Computed values

[DFT-r2SCAN] Ge2Lu3Si2 (Immm, #71): magnetic moment = 0.00 μB/atom
[DFT-PBEsol] HgO2Sc (R-3m, #166): ΔE_f = -2.20 eV/atom
[r2SCAN+rVV10] Ba2Ge2Te5 (Pna21, #33): ΔE_f = -1.03 eV/atom
[DD-RSH-CAM] calcite-type magnesium carbonate: calculated band gap = 10.14 eV
[HSE06 with spin-orbit coupling, on the junction's k-mesh] GaMgSbSe (Pmn21, #31), donors: 5, acceptors: 5, bias: 0.3: calculated band gap of the junction material with spin-orbit coupling = 1.58 eV
[optB86b-vdW] As3Nb4Te2 (R3m, #160): magnetic moment = 0.00 μB/atom
[DFT-r2SCAN] AlCo10Ge9Ta10 (P-4, #81): magnetic moment = 0.00 μB/atom
[DFT-HSE06] Sr4GeSiB4O14 (P1): calculated band gap = 6.41 eV
[Boltzmann equation in r2SCAN] Al4O9Rh2 (P-3c1, #165), temperature: 300: r2SCAN direction-averaged lattice thermal conductivity κ_L at room temperature = 25.3 W/m·K, lattice thermal conductivity along the least conductive direction at room temperature (BTE, r2SCAN) = 24.55 W/m·K, κ_ph anisotropy ratio (max/min, 300 K, r2SCAN-BTE) = 1.05, average phonon broadening relative to mode frequency at room temperature from the BTE with the r2SCAN functional = 0.67 %, wave-like tunneling fraction of the lattice thermal conductivity at room temperature from the Boltzmann transport equation with r2SCAN = 2.09 %
[DFT-r2SCAN] boric oxide (B2O3) (Cmcm, #63): ΔE_f = -2.51 eV/atom; vs experiment: B2O3 (α (hexagonal), P3121): formation enthalpy -1272.8 kJ/mol (single crystal)
[DFT-PBEsol] Ge2Nb3Zr (I4mm, #107): ρ = 8.15 g/cc, DOS at the Fermi level = 0.46 per eV per atom
[DFT-r2SCAN] ScZr2C3 (C2/m): ρ = 5.62 g/cc, energy relative to competing phases = 78 meV atom⁻¹, cohesive energy = 7.16 eV/atom, DOS at the Fermi level = 0.35 per eV per atom